Formula & Symmetry & Case & Theory & Remark & Result \\
\hline
O2 Sr1 Zn1 & No. 166 & under 3 GPa pressure & DFT-r2SCAN & without LO-TO splitting & ω$_{max}$(Γ) 790 cm⁻¹ \\
Sc3WRu4 & P4/mmm & - & DFT-PBEsol & - & bulk modulus B$_{0}$ 183 GPa \\
Al2 Ga1 Ta1 & No. 139 & - & DFT (LDA) & - & formation energy from the elements -0.3 eV per atom \\
RbKLi2Se2 & P4mm & +1.5% biaxial strain in the (110) plane & DD-RSH-CAM & - & calculated lowest direct band-gap energy E$_{dir}$ 4.288 eV \\
As1 La4 P1 Sb2 & No. 10 & - & optB88-vdW & - & average DOS within approximately ±0.2 eV of the Fermi level 0.115 states/eV per atom \\
Ir1 Pd1 & No. 187 & - & PET-OMat-S (machine-learned potential) & - & formation energy from the elements 0.2 eV per atom \\
Ta2 Ti1 W3 & No. 164 & - & DFT (LDA) & doubtful: it includes the strain energy of another functional's geometry & formation energy from the elements 0.0 eV per atom \\
Tl3H2Cl & Immm & at 1.5 GPa & DFT-PBEsol & doubtful & lattice parameter a 3.428 angstrom; cell parameter along the c axis 12.02 angstrom; mean nearest-neighbour distance 2.462 angstrom \\
As1 Ru1 Ti1 & No. 189 & - & TPSS & - & average DOS within approximately ±0.2 eV of the Fermi level 0.753 states/eV per atom \\
Hf1 Ni2 P2 & No. 164 & - & MACE-MPA-0 (machine-learned potential) & - & G$_{VRH}$ 73.24 GPa; aggregate Young's modulus Y (VRH) 190.2 GPa; elastic stiffness constant C$_{11}$ 257.5 GPa; elastic stiffness constant C$_{12}$ 104.3 GPa; elastic stiffness constant C$_{13}$ 102.7 GPa; elastic stiffness constant C$_{33}$ 281.8 GPa \\
B2 Pd1 Pt1 & No. 119 & under 4.5 GPa pressure & AM05 & - & average DOS within approximately ±0.2 eV of the Fermi level 0.157 states/eV per atom; Fermi-surface average of v$_{F}$ 6.066 10⁵ m/s \\
N3 Ta1 Ti2 & No. 157 & - & DFT-r2SCAN & - & mean atomic volume 12 Å^3/atom \\
Ag2 Hg1 Si1 Te4 & No. 31 & - & MACE-MPA-0 (machine-learned potential) & without LO-TO splitting & ω$_{max}$(Γ) 299 cm⁻¹ \\
Bi1 In2 Pd1 Sn1 & No. 156 & - & PET-OMat-S (machine-learned potential) & - & G$_{VRH}$ 9.63 GPa; aggregate Young's modulus Y (VRH) 27.06 GPa; elastic stiffness constant C$_{11}$ 56.63 GPa; elastic stiffness constant C$_{12}$ 39.77 GPa; elastic stiffness constant C$_{13}$ 45.21 GPa; elastic stiffness constant C$_{33}$ 55.42 GPa \\
Ru2 Si2 Sr1 Y1 & No. 99 & - & r²SCAN+SOC & - & formation energy from the elements -0.7 eV per atom \\
Br2 K1 & No. 12 & - & DFT-HSE06 & - & lowest zone-center optical phonon frequency (negative if imaginary) 28.69 cm⁻¹ \\
Al2 Ga1 In1 N4 & No. 121 & under biaxial strain of +2.4% in the (001) plane, other dimensions fixed & PET-OMat-S (machine-learned potential) & - & lowest zone-center optical phonon frequency (negative if imaginary) 164.3 cm⁻¹ \\
As5 Ga1 In4 & No. 44 & under uniaxial strain of -3% in the [100] direction & vdW-DF2 & - & mean atomic volume 31 Å^3/atom \\
Ba2 O6 Os1 & No. 164 & - & SevenNet-l3i5+D3(BJ) (machine-learned potential) & - & formation energy from the elements -1.9 eV per atom \\
LaScGa2 & P4/mmm & -0.5% uniaxial strain along [001] & HISS & without LO-TO splitting & ω$_{max}$(Γ) 210 cm⁻¹ \\
Ag2 Ba1 Nb1 S4 & No. 23 & - & DFT-r2SCAN & - & average DOS within approximately ±0.2 eV of the Fermi level 0.670 states/eV per atom \\
Pd2 Si1 & No. 225 & - & MACE-MPA-0 (machine-learned potential) & - & bulk modulus B$_{0}$ 137 GPa \\
Sr3Sc2Li2O5Se2 & I4/mmm & - & DFT-PBEsol & - & elastic stiffness constant C$_{13}$ 42.58 GPa; elastic stiffness constant C$_{33}$ 92.62 GPa; elastic stiffness constant C$_{44}$ 47.75 GPa; ν$_{H}$ 0.243; isotropic aggregate V$_{P}$ 5.655 km/s; transverse sound velocity v$_{t}$ of the polycrystalline aggregate 3.295 km/s \\
As1 Ru1 Ta1 & No. 216 & - & DFT-PBEsol & - & electron band mass 0.25 m_0 \\
Fe1 Pb2 & No. 136 & - & DFT-HSE06 & not the ground state; doubtful: the cell isn't fully relaxed; without LO-TO splitting & ω$_{max}$(Γ) 221 cm⁻¹ \\
Br2 I1 Rb1 & No. 166 & - & SevenNet-l3i5 (machine-learned potential) & - & elastic stiffness constant C$_{11}$ 5.97 GPa; elastic stiffness constant C$_{12}$ 4.25 GPa; elastic stiffness constant C$_{13}$ 5.82 GPa; elastic stiffness constant C$_{33}$ 12.88 GPa; elastic stiffness constant C$_{44}$ 0.23 GPa \\
Co2Al2Si & P-3m1 & - & MACE-MPA-0 (machine-learned potential) & - & formation energy from the elements -0.5 eV per atom \\
In3SiCN3 & Pm & on the lattice of Ga3SiCN3 & DFT-r2SCAN & - & mean nearest-neighbour distance 1.841 angstrom; In-site bond length averaged over the 4 nearest neighbours 2.012 angstrom \\
Ge2 Pb1 Si5 & No. 8 & - & DFT-r2SCAN & - & Ge-site bond length averaged over the 4 nearest neighbours 2.458 angstrom \\
Fe1 Te1 & No. 194 & - & MACE-MPA-0 (machine-learned potential) & without LO-TO splitting & ω$_{max}$(Γ) 204 cm⁻¹ \\
Al1 Mg2 Na1 S4 & No. 121 & (100) plane strained biaxially by +2.4% & DFT-PBEsol & - & mean atomic volume 23 Å^3/atom \\
Al1 Ba1 Sn1 Zn2 & No. 107 & - & vdW-DF-cx & - & formation energy from the elements -0.4 eV per atom \\